Computed values

crystal & space group & system & theory & remark & result & measured \\
\hline
ordered Ga0.8Al0.2P & I-4 & - & PBEsol & - & mean atomic volume 20 Å3/atom & - \\
Co3Ge2SiTi3 & P-6 & +2% (0001) biaxial strain, out-of-plane dimension fixed & SCAN & - & average DOS within approximately ±0.2 eV of the Fermi level 0.756 states/eV per atom & - \\
AlGaO3 & Cm & (001) in-plane biaxial strain of -0.5% & PBE & - & longest O–X distance (X = first-shell neighbor) 2.105 angstrom; lattice strain perpendicular to the (001) planes 0.278 % & - \\
MoS2Se2W & P-6m2 & - & r2SCAN & doubtful: it includes the strain energy of another functional's geometry & ΔEf -0.8 eV/atom & - \\
Bi3SbS6 & R3m & - & LDA & - & ΔEf -0.4 eV/atom & - \\
Bi2S3 & R-3m & on the lattice of Bi2Se3 & PET-OMat-S+D3(BJ) (machine-learned potential) & - & B0 11 GPa & unstrained Bi2S3 (Pnma): bulk modulus 36.6 GPa \\
tin monotelluride & - & 2D sheet, εyy = +1.5%, other strain components zero, y in-plane and ⊥ shortest lattice vector & RPBE & doubtful: the k-points may have missed a band edge, or a crossing of bands & conduction band minimum below the vacuum level 3.2 eV & - \\
PdSe & F-43m & - & SevenNet-l3i5 (machine-learned potential) & - & E − E(P42/m) 59.15 meV atom⁻¹ & - \\